Simulation summary

When KMgInCl6 in P-31c is calculated with r²SCAN+rVV10 shifted to the HSE06 gap, the refractive index at long wavelengths is 1.68, the electronic permittivity is 2.82, the refractive index at 589 nm is 1.70, the birefringence at long wavelengths is 0.016, the birefringence at 589 nm is 0.018 and the Abbe number is 41.
We ran r²SCAN+U+rVV10 shifted to the HSE06 gap on Na5CrCl8 in Cmmm and found that its refractive index at long wavelengths is 1.65, its electronic permittivity is 2.71, its refractive index at 589 nm is 1.67, its birefringence at long wavelengths is 0.011, its birefringence at 589 nm is 0.013 and its Abbe number is 32.
We ran r²SCAN shifted to the HSE06 gap on SrCa5O6 in No. 12 and found that its refractive index at long wavelengths is 1.82, its electronic permittivity is 3.31, its refractive index at 589 nm is 1.85, its birefringence at long wavelengths is 0.001, its birefringence at 589 nm is 0.001 and its Abbe number is 42.
We ran r²SCAN+rVV10 shifted to the HSE06 gap on Li2PtI6 in No. 148 and found that its refractive index at long wavelengths is 2.58, its electronic permittivity is 6.66, its refractive index at 589 nm is 3.72, its birefringence at long wavelengths is 0.019, its birefringence at 589 nm is 0.085 and its onset of direct absorption at 1 per μm is 2.10 eV.